DFT results

## MgCd2Zn3S6 (space group P3m1)
r²SCAN results
volume: 21.9 Å³/atom